Simulation summary

| Crystal | Space group | Functional | Remark | Largest atomic moment [μB] | Magnetisation [T] | Lead of parallel spins over the best other order [meV per magnetic atom] |
|---|---|---|---|---|---|---|
| (NO2)8Rh(AsF6)7F6 | P-1 | r²SCAN+rVV10 | the magnetic order is undecided | 0.99 | 0.02 | 0.0 |
| CaFeO(AsO4) | P-1 | r²SCAN+U | - | 3.83 | 0.00 | -140 |